Task: estimate the r2SCAN+rVV10 result for monoclinic CuMg2I6 (C2/m).
Answer: average Cu-site bond length (6 nearest neighbors) 2.818 Å